First-principles data

- amorphous In50Si30W20 oxide: r2SCAN+rVV10 (remark: a learned potential made the glass) mass density ρm 5.523 g/cc, Young's modulus (Y) 70.2 GPa, mean cation coordination number 5.05, average bond distance 1.965 Å, formation energy per atom (E_form) -2.25 eV/atom